At the r2SCAN+rVV10 level, the etch step (*Si)3SiBr + H2O(g) + H2O(g) → (*Si)3Si(OH) + HBr(g) + H2O(g) (H2O replacing Br, with a second H2O as the proton's relay) on Si(111) with a single bromine atom chemisorbed on each first-layer silicon atom (1.15 nm² surface cell) shows a vibrational zero-point correction to ΔE‡ with respect to the pre-reaction adsorption complex of 0.03 eV, a change in zero-point energy from the separated reactants to the transition state of 0.14 eV, a zero-point vibrational energy (ZPVE) correction to the coadsorption energy of the two unreacted molecules of 0.11 eV and a ZPE correction to the reaction energy (separated reactants → separated products) of -0.07 eV.